Task: estimate the DFT-r2SCAN result for Y3Rh2Ge2 in Pbcm.
Answer: computed Eg 0.00 eV

Q: What does DFT-HSE06 give for KCaBe2B2O6F in No. 163?
A: The computed Eg is 7.13 eV.

Q: What does DFT-HSE06 give for ZnHg2K3F9 in No. 164?
A: The computed Eg is 3.13 eV.

Task: estimate the DFT-HSE06 result for PtSr3Sb2 in No. 62.
Answer: computed Eg 0.37 eV